Calculated properties

According to a mean-field microkinetic model on RPBE//rev-vdW-DF2 (worse than guessing on published processes), thermal ALD of RuAl on Al-terminated RuAl(100) from Ru(tmm)(CO)3, then Al(CH3)3, then H2 (doses: 10 Pa for 2 s then 100 Pa for 10 s then 100 Pa for 10 s, with 5 s purges, tmm: trimethylenemethane) (remark: this model missed its lab check; growth from the precursor alone may be false; the model has no sink for the precursor's carbon, so any that stays limits growth; no growth of RuAl, with solid C favoured; that may be false, as this functional puts deposition too far uphill; the co-reactant alone keeps depositing its own metal; not yet steady) has a net areal density of Al atoms added per cycle at 400 °C of 0.12 atoms/nm² and a net areal density of Ru atoms added per cycle at 400 °C of 0.00 atoms/nm².